Computed values

CaLaFeSbO6 [#1] was studied in r²SCAN+U, where its modulus of rigidity equals 58 GPa and its elastic modulus equals 154 GPa.